Calculated properties

* sinoite (disilicon dinitride oxide), neutral vacant nitrogen site, N-rich: r2SCANh defect formation energy 6.04 eV
* Au9Si2O8(NO3) in No. 1, (1-12) surface: DFT-r2SCAN surface energy 0.29 J/m2
* orthorhombic distrontium silicide(100) surface: DFT-r2SCAN surface energy 0.63 J/m2
* BaMgO2 in No. 152: DFT-HSE06 calculated least direct gap 4.88 eV, density 4.76 g/cm³, energy above competing phases 43 meV/atom
* ordered Ga0.25Al0.75P in No. 215, copper dopant on a gallium site: the study of a defect (r2SCAN, along one configuration coordinate) width of the defect's emission band at half its height, at 300 K 0.24 eV, defect's Huang-Rhys factor 4.8
* La3ScO6 in No. 148: G0W0 with spin-orbit coupling calculated band gap 6.50 eV
* Ca2ZnGe in No. 11: DFT-r2SCAN density 3.64 g/cm³, energy above competing phases 31 meV/atom, cohesive energy 2.95 eV/atom, states at Fermi level 0.06 per eV per atom
* Ca3TiV12O32 in C2/m: DFT-HSE06 (remark: the magnetic order is undecided) net moment 0.12 μB/atom
* Ac2RuO6 in No. 19: DFT-r2SCAN volume 15.4 Å³/atom
* half-Heusler MgPtSb in No. 216: DFT-r2SCAN energy of formation -0.79 eV/atom
* MoPt15B16 in No. 8: DFT-r2SCAN net moment 0.00 μB/atom
* Ca2Al2O5 (dicalcium aluminate) in No. 46: r2SCAN+rVV10 energy of formation -3.38 eV/atom; vs measured: Ca2Al2O5 (phase not stated): formation enthalpy -707 kcal/mol (298 K)
* Fe5RhAl6 in No. 10: DFT-r2SCAN bulk modulus 134 GPa
* BaErAuSe3 in No. 63: DFT-HSE06 (remark: 4f levels left out) calculated band gap 1.92 eV
* InAsS4 in No. 82: DFT-HSE06 calculated least direct gap 3.31 eV
* alpha-lithium aluminum hexahydride(14-50) surface: DFT-r2SCAN surface energy 0.49 J/m2
* ZrTi2Ge in P42/n, (101) surface: r2SCAN+rVV10 surface energy 2.07 J/m2
* Li4Sr3P4 in No. 71: DFT-r2SCAN energy of formation -1.09 eV/atom
* ordered Mg0.25Zn0.75Se in No. 121: DFT-r2SCAN electronic permittivity by r2SCAN 5.76
* Gd3Y13O24 in No. 1: DFT-HSE06 calculated least direct gap 5.54 eV
* MnFe3In2 in No. 65: DFT-r2SCAN net moment 1.91 μB/atom
* Fe8VO4(PO4)7 in No. 1: r2SCAN+U net moment 0.00 μB/atom
* AlB2 (aluminum diboride) in No. 191, hydrogen in an interstitial position: DFT-PBEsol binding energy of one added H atom -1.69 eV, volume that one added H atom takes up 4.1 Å³, change of the cell's net moment with one H atom added 0.00 μB
* InAl2P3 in No. 9: r2SCAN+rVV10 volume 21.9 Å³/atom
* rock-salt ZrC in Fm-3m: DFT-r2SCAN density 6.55 g/cm³, cohesive energy 7.65 eV/atom, states at Fermi level 0.128 per eV per atom; vs measured: density 6.6 g/cm³ (cubic face-centered), cohesive energy 7.79 eV per atom (NaCl type)
* GaAl2N3 in No. 36: an optimally tuned hybrid (PBE-based) tuned share of exact exchange at short range 27.1 %, spread of the Wannier function that it's tuned on 1.29 Å²
* Zr42Ru14O14Se in P1, no spin: DFT-r2SCAN density 7.65 g/cm³, cohesive energy 6.61 eV/atom, states at Fermi level 0.501 per eV per atom
* KTi2As2O(001) surface in No. 123: DFT-r2SCAN work function 2.01 eV
* BiScSe3 in Pnma: r2SCAN+rVV10 binding energy of a hydrogen-like donor 11.3 meV, orbital radius of a hydrogen-like donor 25.5 Å, static permittivity that screens a point charge 25.1
* CaAg2Bi2(111) surface in No. 129: DFT-r2SCAN (remark: perhaps lowered by a distortion) surface energy 0.41 J/m2
* MnSb3(110) surface in No. 204: DFT-r2SCAN surface energy 0.54 J/m2
* skutterudite BaPt4Ge12(310) surface: the study of adsorption in BEEF-vdW (on RPBE's structures) spread of the adsorption energy of H over BEEF-vdW's ensemble 0.08 eV, spread of the adsorption energy of CO over BEEF-vdW's ensemble 0.14 eV, spread of the adsorption energy of H less that of CO over BEEF-vdW's ensemble 0.13 eV